At the DFT-LDA level, B2 RuV (Pm-3m) shows a near-Fermi-level density of states (DOS, window half-width ≈ 0.2 eV) of 1.648 states/eV per atom and a mean Fermi velocity ⟨v_F⟩ of 2.978 10⁵ m/s.
According to r2SCAN-L, In₂SnS₂Te₂ (R3m) has a near-Fermi-level density of states (DOS, window half-width ≈ 0.2 eV) of 0.265 states/eV per atom.
According to DFT (PBEsol), 2H-vanadium disulfide has a near-Fermi-level density of states (DOS, window half-width ≈ 0.2 eV) of 0.579 states/eV per atom, a DOS spin polarization near E_F of -31.44 % and a maximum atom-resolved spin moment of 0.643 Bohr magnetons.
At the DFT (r2SCAN) level, PtIrGe (P-62m) shows a near-Fermi-level density of states (DOS, window half-width ≈ 0.2 eV) of 0.743 states/eV per atom.
According to vdW-DF-cx, MgIr3 (Imm2) (-0.75% biaxial strain in the (001) plane) has a near-Fermi-level density of states (DOS, window half-width ≈ 0.2 eV) of 0.470 states/eV per atom, a mean Fermi velocity ⟨v_F⟩ of 5.560 10⁵ m/s, a total energy per atom referenced to zero strain of 2.630 meV/atom and a mean in-plane stress (negative in compression) of -3.930 GPa.
At the DFT (PBEsol) level, NiPdSi (P4/nmm) shows a near-Fermi-level density of states (DOS, window half-width ≈ 0.2 eV) of 0.135 states/eV per atom, a Hill shear modulus of 75.27 GPa, a VRH Young's modulus of 201.5 GPa, an elastic stiffness constant C11 of 259.4 GPa, an elastic stiffness constant C12 of 189.0 GPa and an elastic stiffness constant C13 of 155.2 GPa.
According to hybrid DFT (HSE06), Ni₂Ti (Fd-3m) has a near-Fermi-level density of states (DOS, window half-width ≈ 0.2 eV) of 0.538 states/eV per atom.
At the DFT (PBEsol) level, Pd₂W (Immm) shows a near-Fermi-level density of states (DOS, window half-width ≈ 0.2 eV) of 0.570 states/eV per atom, a mean Fermi velocity ⟨v_F⟩ of 4.946 10⁵ m/s, a Hill shear modulus of 122.0 GPa, a VRH Young's modulus of 318.5 GPa, a VRH Poisson's ratio of 0.305 and a polycrystalline longitudinal sound velocity of 5.378 km s⁻¹.
At the DFT-LDA level, SnPtS2Te2 (P3m1) shows a near-Fermi-level density of states (DOS, window half-width ≈ 0.2 eV) of 0.287 states/eV per atom.
According to HISS, NbWAlCu (Pmm2) (on the lattice of NbWIrCu) has a near-Fermi-level density of states (DOS, window half-width ≈ 0.2 eV) of 0.408 states/eV per atom and a mean Fermi velocity ⟨v_F⟩ of 4.329 10⁵ m/s.
According to hybrid DFT (HSE06), RuTi₂Hf₂ (R-3m) has a near-Fermi-level density of states (DOS, window half-width ≈ 0.2 eV) of 0.385 states/eV per atom.
At the vdW-DF-cx level, Sn₂S₂SeTe (P3m1) ([1-100] axis strained uniaxially by -0.5%) shows a near-Fermi-level density of states (DOS, window half-width ≈ 0.2 eV) of 0.249 states/eV per atom, a total energy per atom referenced to zero strain of 0.141 meV/atom and a uniaxial tensile stress (negative in compression) of -0.302 GPa.
At the DFT-LDA level, Sr2Fe2OSe2F2 (I4/mmm) (at 12 GPa) shows a near-Fermi-level density of states (DOS, window half-width ≈ 0.2 eV) of 0.646 states/eV per atom, a DOS spin polarization near E_F of -21.24 % and a maximum atom-resolved spin moment of 2.653 Bohr magnetons.
According to hybrid DFT (HSE06), LiFe₅ (P4/mmm) has a near-Fermi-level density of states (DOS, window half-width ≈ 0.2 eV) of 0.460 states/eV per atom, a DOS spin polarization near E_F of -51.06 % and a maximum atom-resolved spin moment of 3.207 Bohr magnetons.
At the DFT (PBEsol) level, AgZnIn (F-43m) shows a near-Fermi-level density of states (DOS, window half-width ≈ 0.2 eV) of 0.344 states/eV per atom, a mean Fermi velocity ⟨v_F⟩ of 12.58 10⁵ m/s, a Hill shear modulus of 9.22 GPa, a VRH Young's modulus of 26.47 GPa, an elastic stiffness constant C11 of 77.29 GPa and an elastic stiffness constant C12 of 65.47 GPa.
At the AM05 level, Au₂Pt (C2/m) (uniaxially strained by +2.4% along [100], zero transverse strain) shows a near-Fermi-level density of states (DOS, window half-width ≈ 0.2 eV) of 0.531 states/eV per atom.
According to WC, CoIrRuNb (Pmmm) (under biaxial strain of +1.6% in the (001) plane) has a near-Fermi-level density of states (DOS, window half-width ≈ 0.2 eV) of 0.855 states/eV per atom and a mean Fermi velocity ⟨v_F⟩ of 4.043 10⁵ m/s.
According to r2SCAN+rVV10, TiSe (titanium monoselenide) (P-6m2) has a near-Fermi-level density of states (DOS, window half-width ≈ 0.2 eV) of 0.192 states/eV per atom and a mean Fermi velocity ⟨v_F⟩ of 2.235 10⁵ m/s.
At the rMS-RPBEl level, InAgPdHf (F-43m) shows a near-Fermi-level density of states (DOS, window half-width ≈ 0.2 eV) of 0.373 states/eV per atom and a mean Fermi velocity ⟨v_F⟩ of 5.652 10⁵ m/s.
At the r2SCAN+SOC level, AlCu₂Sc (Fm-3m) shows a near-Fermi-level density of states (DOS, window half-width ≈ 0.2 eV) of 0.372 states/eV per atom and a mean Fermi velocity ⟨v_F⟩ of 5.915 10⁵ m/s.
At the r2SCAN+rVV10 level, Ni₂V₂GeSi (P4mm) shows a near-Fermi-level density of states (DOS, window half-width ≈ 0.2 eV) of 0.895 states/eV per atom.
At the DFT (r2SCAN) level, AuSrSi (P-6m2) shows a near-Fermi-level density of states (DOS, window half-width ≈ 0.2 eV) of 0.494 states/eV per atom, a mean Fermi velocity ⟨v_F⟩ of 5.987 10⁵ m/s, a Drude ħω_p (rms average over x, y and z) of 5.001 eV, an unscreened plasma energy in the basal plane of 5.862 eV, an ω_p ∥ c of 2.509 eV and a direction-averaged resistivity scaling figure of merit (ρ_0λ) of 15.24 10⁻¹⁶ Ω m².
According to DFT (r2SCAN), Mo₂TaTi (F-43m) has a near-Fermi-level density of states (DOS, window half-width ≈ 0.2 eV) of 1.090 states/eV per atom, a mean Fermi velocity ⟨v_F⟩ of 5.235 10⁵ m/s, a Hill shear modulus of 62.77 GPa, a VRH Young's modulus of 171.3 GPa, an elastic stiffness constant C11 of 317.6 GPa and an elastic stiffness constant C12 of 157.4 GPa.
At the DFT-LDA level, Ag2CuSn (Imm2) shows a near-Fermi-level density of states (DOS, window half-width ≈ 0.2 eV) of 0.254 states/eV per atom and a mean Fermi velocity ⟨v_F⟩ of 9.312 10⁵ m/s.
At the HSE12 level, Zr2Fe2Al (Immm) (-1.5% uniaxial strain along [100]) shows a near-Fermi-level density of states (DOS, window half-width ≈ 0.2 eV) of 0.393 states/eV per atom, a total energy per atom referenced to zero strain of 1.853 meV/atom and a uniaxial tensile stress (negative in compression) of -2.692 GPa.
According to rSCAN, MgNbSb (P4/nmm) has a near-Fermi-level density of states (DOS, window half-width ≈ 0.2 eV) of 0.674 states/eV per atom.
According to HISS, Ta2Si (I4/mcm) has a near-Fermi-level density of states (DOS, window half-width ≈ 0.2 eV) of 0.345 states/eV per atom.
At the DFT (PBEsol) level, MoVS₂Se₂ (P-6m2) shows a near-Fermi-level density of states (DOS, window half-width ≈ 0.2 eV) of 0.441 states/eV per atom, a DOS spin polarization near E_F of -39.94 % and a maximum atom-resolved spin moment of 0.695 Bohr magnetons.
According to r2SCAN-L, Zr₂HfC₂ (R-3m) (lattice parameters set to HfTi₂C₂ values) has a near-Fermi-level density of states (DOS, window half-width ≈ 0.2 eV) of 0.346 states/eV per atom.
According to DFT (r2SCAN), AgY₂In (P4/mmm) has a near-Fermi-level density of states (DOS, window half-width ≈ 0.2 eV) of 0.672 states/eV per atom and a mean Fermi velocity ⟨v_F⟩ of 3.903 10⁵ m/s.
According to BEEF-vdW, AlInAu₂Pd₂Ti₂ (P-4m2) has a near-Fermi-level density of states (DOS, window half-width ≈ 0.2 eV) of 0.622 states/eV per atom.
According to DFT-LDA, SnCu₄In (F-43m) has a near-Fermi-level density of states (DOS, window half-width ≈ 0.2 eV) of 0.230 states/eV per atom.